DFT results

When CdAuGa (Pnma) is calculated with SevenNet-l3i5 (machine-learned potential), the B<sub>0</sub> is 68 GPa. We ran SevenNet-l3i5 (machine-learned potential) on rhombohedral Sr<sub>2</sub>LaTaO<sub>6</sub> (R-3, rhombohedral) and found that its B<sub>0</sub> is 116 GPa. When MgZnLa2Ge2 (Immm) (on the lattice of MgZnLa2Sn2) is calculated with HSE, the B<sub>0</sub> is 35 GPa. When tetragonal CeNiSi (I4<sub>1</sub>md, tetragonal) is calculated with GGA-PBEsol, the B<sub>0</sub> is 116 GPa. When monoclinic ordered WReS<sub>3.5</sub>Te<sub>0.5</sub> (Pm, monoclinic) is calculated with r²SCAN+D3(BJ), the B<sub>0</sub> is 49 GPa. When tetragonal RuGe<sub>2</sub> (I4/mcm, tetragonal) is calculated with GGA-PBEsol, the B<sub>0</sub> is 172 GPa. We ran GGA-PBEsol on trigonal cesium hexafluororhenate(IV) (P-3m1, trigonal) and found that its B<sub>0</sub> is 24 GPa. We ran PET-OMat-S (machine-learned potential) on monoclinic Ca<sub>2</sub>CoO<sub>3</sub> (C2/m, monoclinic) (remark: not the ground state) and found that its B<sub>0</sub> is 117 GPa.